First-principles data

formula & system & functional & remark & ground-state charge q at the p-type limit (EF = VBM) of β-Ga₂O₃ [e] & lowest-formation-energy charge state, EF at CBM of β-Ga₂O₃ [e] \\
\hline
N on O's site with added H near the interface of amorphous Al2O3 on β-Ga2O3(-201) & site 1.1 Å deep in the β-Ga₂O₃ layer from interface 1 & r2SCAN & one site in one model; shallow levels aren't counted; the passivant doesn't stay bonded at the defect; includes a wider rearrangement of the stack & 2 & 0.00 \\